Calculated properties

formula, symmetry, system, theory, remark, result
Pb3Cd2S3Se2, Imm2, -, DFT-LDA, doubtful: it includes the strain energy of another functional's geometry, enthalpy of formation -0.41 eV/atom
C5H5FBrN, P21/m, at 6 GPa, rVV10, -, harmonic mean of the directional hole effective masses 1.930 m_0
CoUSr2O6, Fm-3m, -, LDA (VWN), -, largest atomic spin magnetic moment 1.587 μB
ZnHg3Se3Te, Pm, -, HISS, -, calculated min. direct gap 0.630 eV
Cu3Ag2Ru, P3m1, -, PBEsol+DMFT, -, calculated VBM–CBM gap 0.00 eV
Zn4CdS2Se3, R3m, -, PET-OMat-S (machine-learned potential), -, lowest Γ-point phonon frequency excluding acoustic modes (imaginary reported as negative) 33.62 1/cm
MnScGe, P4/nmm, -, r²SCAN, doubtful, enthalpy of formation -0.68 eV/atom
Hf3Se4Te2, C2/m, at p = 2 GPa, rev-vdW-DF2, -, density of states within about 0.2 eV of the Fermi energy 0.186 states/eV per atom